DFT results

Formula & Space group & Case & Functional & Zn Bader charge (mean of 2 atoms, 3.8 Å from defect centre) [e] & O Bader charge (mean of 2 atoms, 3.9 Å from defect centre) [e] & Zn Bader charge (mean of 2 atoms, 4.0 Å from defect centre) [e] \\
\hline
wurtzite ZnO & P63mc & F on O's site next to Mg on Zn's site, charge +1 & DFT-r2SCAN & 1.27 & -1.27 & 1.27 \\